Simulation summary

Task: estimate the PBEsol+D3(BJ) result for RbNaSe (space group P4/nmm, no. 129).
Answer: harmonic mean of the directional hole effective masses 1.168 m0

Task: estimate the HLE17 result for K2Mg2AsBi (space group P4mm, no. 99) (remark: doubtful).
Answer: harmonic mean of the directional hole effective masses 0.617 m0

Task: estimate the GGA-PBEsol result for lithium metagermanate (space group Imm2, no. 44).
Answer: harmonic mean of the directional hole effective masses 2.157 m0

Task: estimate the rVV10 result for an ultrathin sheet of CuS2C2O6F6 (space group P-1, no. 2) (2-layer slab).
Answer: harmonic mean of the directional hole effective masses 2.706 m0 and maximum local spin moment 0.679 μ_B

Task: estimate the GGA-PBEsol result for SrCaIn2Al2Te4Se4 (space group P2, no. 3).
Answer: harmonic mean of the directional hole effective masses 0.667 m0 and SrCaIn2Al2Te8–SrCaIn2Al2Se8 mixing energy (P422 endmembers as reference) 17.88 meV atom⁻¹

Q: What does HISS+SOC give for Rb2Hg3Sn2S8 (space group P-1, no. 2)?
A: The harmonic mean of the directional hole effective masses is 1.332 m0.

Task: estimate the PBEsol+D3 result for CaMgSbI (space group R-3m).
Answer: harmonic mean of the directional hole effective masses 0.413 m0

Task: estimate the MS0 result for Ag2N2C2SO (space group Pm).
Answer: harmonic mean of the directional hole effective masses 0.804 m0

Task: estimate the r²SCAN result for ZnTaNbN4 (space group Imma, no. 74).
Answer: harmonic mean of the directional hole effective masses 0.275 m0

Q: What does r²SCAN give for AgGaSeS (space group Pc, no. 7)?
A: The harmonic mean of the directional hole effective masses is 0.409 m0 and the AgGaS2–AgGaSe2 mixing energy (Pna21 endmembers as reference) is 3.811 meV atom⁻¹.

Task: estimate the EV93 result for HfZrTiS4Se2 (space group Cm, no. 8).
Answer: harmonic mean of the directional hole effective masses 0.308 m0

Q: What does r²SCAN give for Mg2NH (space group Fd-3m, no. 227) (remark: doubtful)?
A: The harmonic mean of the directional hole effective masses is 1.163 m0.